Computed values

formula	symmetry	theory	lightness L*	redness a*	yellowness b*	least plasma energy over polarisations [eV]	ratio of the second-greatest to the greatest of the three principal plasma energies	transmittance of daylight through a film 10 nm thick [%]
Ti3Si2N6	P-3m1	DFT (r2SCAN)	39	21	-19	0.12	1	86